Simulation summary

A sheet of LuNbSe4 (+0.75% in-plane uniaxial strain perpendicular to the shortest lattice vector) was studied in PBE, where its density of states within about 0.2 eV of the Fermi level equals 0.155 states/eV per atom, its energy relative to the unstrained cell equals 0.352 meV/atom and its uniaxial stress, positive in tension equals 0.400 N/m.

tetragonal BaNi2As2 (uniaxially strained by +3% along [001]) was studied in PBE, where its density of states within about 0.2 eV of the Fermi level equals 0.795 states/eV per atom.

Within PBE+D3, LiCuSb (space group P63mc) is found to have a density of states within about 0.2 eV of the Fermi level of 0.460 states/eV per atom.

MgCu3S4 (space group P4mm) (at 12 GPa) was studied in PBE, where its density of states within about 0.2 eV of the Fermi level equals 0.319 states/eV per atom.

Within PBEsol, WO2 (space group P42/mnm) (on the lattice of RuO2) is found to have a density of states within about 0.2 eV of the Fermi level of 0.733 states/eV per atom.

Within optB88-vdW, CdAsTe3 (space group C2/m) (remark: doubtful) is found to have a density of states within about 0.2 eV of the Fermi level of 0.260 states/eV per atom.

MnP-type NiGe (-2% (010) biaxial strain) was studied in r2SCAN, where its density of states within about 0.2 eV of the Fermi level equals 0.279 states/eV per atom.

Within PBE, HfZr2RuN2 (space group Amm2) is found to have a density of states within about 0.2 eV of the Fermi level of 0.667 states/eV per atom.

Within PBE+D2, Ti2MnFe (space group P4/mmm) (+0.75% biaxial strain in the (001) plane) is found to have a density of states within about 0.2 eV of the Fermi level of 0.620 states/eV per atom, a mean Fermi velocity of 3.919 10⁵ m/s, a spin polarisation near the Fermi level of -47.64 % and a largest spin moment on one atom of 0.777 μB.

Within r2SCAN, LiNi3Cu3Sn (space group Amm2) (-2.4% biaxial strain in the (100) plane, other dimensions held) is found to have a density of states within about 0.2 eV of the Fermi level of 0.436 states/eV per atom, an energy relative to the unstrained cell of 16.19 meV/atom and a mean in-plane stress, positive in tension of -9.240 GPa.

Li3Ag (space group Fm-3m) was studied in PBEsol, where its density of states within about 0.2 eV of the Fermi level equals 0.374 states/eV per atom, its mean Fermi velocity equals 7.470 10⁵ m/s, its shear modulus (Hill average) equals 8.28 GPa, its Young's modulus (Hill average) equals 22.62 GPa, its energy relative to the P63/mmc structure equals -5.74 meV/atom and its Poisson's ratio (Hill average) equals 0.367.

CoPt2Ni (space group Pmmm) (-1.5% (001) biaxial strain) was studied in LDA, where its density of states within about 0.2 eV of the Fermi level equals 1.324 states/eV per atom, its mean Fermi velocity equals 2.940 10⁵ m/s, its spin polarisation near the Fermi level equals -28.62 % and its largest spin moment on one atom equals 1.737 μB.

SnV4Ge5 (space group Imm2) was studied in LDA, where its density of states within about 0.2 eV of the Fermi level equals 0.761 states/eV per atom.

TiW (space group Cmme) was studied in PBE, where its density of states within about 0.2 eV of the Fermi level equals 1.391 states/eV per atom and its mean Fermi velocity equals 2.882 10⁵ m/s.

ReO3 (space group P6322) (-1.5% (0001) biaxial strain) was studied in PBE, where its density of states within about 0.2 eV of the Fermi level equals 0.225 states/eV per atom, its energy relative to the unstrained cell equals 5.016 meV/atom and its mean in-plane stress, positive in tension equals -4.659 GPa.

WTiSSe3 (space group P3m1) (+3% (0001) biaxial strain, out-of-plane dimension fixed) was studied in LDA, where its density of states within about 0.2 eV of the Fermi level equals 0.227 states/eV per atom, its energy relative to the unstrained cell equals 23.63 meV/atom and its mean in-plane stress, positive in tension equals 6.119 GPa.

bcc Au was studied in r2SCAN, where its density of states within about 0.2 eV of the Fermi level equals 0.272 states/eV per atom, its mean Fermi velocity equals 14.63 10⁵ m/s, its elastic constant C11 equals 143.6 GPa, its elastic constant C12 equals 153.5 GPa and its elastic constant C44 equals 54.63 GPa.

Within PW91, TaNiAl2 (space group I4/mmm) (on the lattice of TaNiGa2) is found to have a density of states within about 0.2 eV of the Fermi level of 0.985 states/eV per atom, a mean Fermi velocity of 2.333 10⁵ m/s and a largest spin moment on one atom of 0.000 μB.

Within rSCAN, tetragonal CsO2 (space group I4/mmm) (at 2 GPa) is found to have a density of states within about 0.2 eV of the Fermi level of 2.179 states/eV per atom and a mean Fermi velocity of 1.033 10⁵ m/s.

Within PBE, MoRu (space group R-3m) is found to have a density of states within about 0.2 eV of the Fermi level of 1.031 states/eV per atom and a mean Fermi velocity of 5.451 10⁵ m/s.

Within PBE, GaInSb2 (space group P3m1) (+1% (0001) biaxial strain) is found to have a density of states within about 0.2 eV of the Fermi level of 0.027 states/eV per atom.

Within r2SCAN, HfNbO4 (space group R-3m) (-3% biaxial strain in the (0001) plane) is found to have a density of states within about 0.2 eV of the Fermi level of 0.738 states/eV per atom.

MoVS4 (space group P-6m2) was studied in rev-vdW-DF2, where its density of states within about 0.2 eV of the Fermi level equals 0.335 states/eV per atom, its spin polarisation near the Fermi level equals -34.17 % and its largest spin moment on one atom equals 0.672 μB.

hcp Ir (+1% (0001) biaxial strain) was studied in AM05+SOC, where its density of states within about 0.2 eV of the Fermi level equals 1.229 states/eV per atom.